Au1 H3 K1 in I4/mmm, #139 was studied in r2SCAN, where its formation energy equals -0.2 eV per atom. Ge3 Ni5 Pd1 in Amm2, #38 was studied in PBEsol, where its formation energy equals -0.4 eV per atom.